We ran rMS-RPBEl on a (001)-oriented PbBrI surface (#62) (10.6 Å thick layer) and found that its EA is 3.9 eV.
We ran PBEsol on a (100)-oriented AgZnPS4 surface (#82) (5.7 Å thick layer) and found that its EA is 3.7 eV.
We ran PBEsol on the (001) surface of rock-salt SrS (Fm-3m) (14.9 Å film) and found that its EA is 2.2 eV.
We ran HSE06 on a 2D sheet of CoSb2O3Br2 (#2) (1-layer slab) (remark: not the ground state) and found that its EA is 3.3 eV.